First-principles data

crystal	symmetry	case	method	softest optical mode frequency at q = 0 (negative if unstable) [cm⁻¹]
trigonal SnSi<sub>5</sub>	#156	+0.5% biaxial strain in the (0001) plane	PET-MAD-S 1.6 (machine-learned potential)	69.13
orthorhombic Ta<sub>2</sub>W<sub>2</sub>C<sub>3</sub>N	#42	-	MACE-MPA-0 (machine-learned potential)	116.8